TiCl2 (Fmm2), sheet, 2 layers by rev-vdW-DF2 → energy of cleavage 0.28 J m-2
VTa₂NbC₄ (R3m, No. 160), neutral Nb-site vacancy (v_Nb), supercell of 32 atoms by r2SCAN meta-GGA → mean radial displacement of the defect's first coordination shell (positive outward) 0.021 Å, max. displacement of host atoms 0.149 Å
Pt₂In₃ (P-3m1, No. 164), substitutional Au on the Pt site (AuPt), substituted fraction x = 1/18 by vdW-DF3-opt1 (remark: doubtful: it includes the strain energy of another functional's geometry) → substitution energy E_sub 0.83 eV
Sc₅CoAg₄ (P4/mmm, No. 123) by DFT-LDA → near-Fermi-level density of states (DOS, window half-width ≈ 0.2 eV) 0.904 states/eV per atom, highest spin magnetic moment among all atomic sites 0.000 Bohr magnetons